Q: What does PET-OMat-S (machine-learned potential) give for defect chalcopyrite CdAl2Se4 in I-4 (on the lattice of MgAl2Se4) (remark: without LO-TO splitting)?
A: The highest phonon wavenumber at q = 0 (without LO–TO splitting) is 364 1/cm.

Q: What does DFT (PBEsol) give for CuHfNi₂ in P4/mmm, No. 123 (remark: without LO-TO splitting)?
A: The highest phonon wavenumber at q = 0 (without LO–TO splitting) is 242 1/cm.

Q: What does PET-OMat-S+D3(BJ) (machine-learned potential) give for SSe₇Sn₃Ti in P3m1, No. 156 (remark: without LO-TO splitting)?
A: The highest phonon wavenumber at q = 0 (without LO–TO splitting) is 314 1/cm.

Task: estimate the DFT (r2SCAN) result for Al₅As₂BiP₂ in R3m, No. 160 ((0001) in-plane biaxial strain of -0.5%) (remark: without LO-TO splitting).
Answer: highest phonon wavenumber at q = 0 (without LO–TO splitting) 442 1/cm

Q: What does DFT (r2SCAN) give for Br₃ClGeTl₂ in Immm, No. 71 (remark: without LO-TO splitting)?
A: The highest phonon wavenumber at q = 0 (without LO–TO splitting) is 124 1/cm.

Task: estimate the DFT (PBEsol) result for Cd₃S₂Se₄Zn₃ in Cm, No. 8 (remark: without LO-TO splitting).
Answer: highest phonon wavenumber at q = 0 (without LO–TO splitting) 301 1/cm

Task: estimate the DFT (PBEsol) result for CoFeSiW in F-43m, No. 216 (in the NbFeCoSi lattice) (remark: without LO-TO splitting).
Answer: highest phonon wavenumber at q = 0 (without LO–TO splitting) 276 1/cm

Q: What does DFT (LDA) give for Al₂MgSe₄ in I-42m, No. 121 ((001) in-plane biaxial strain of -1.5%) (remark: without LO-TO splitting)?
A: The highest phonon wavenumber at q = 0 (without LO–TO splitting) is 427 1/cm.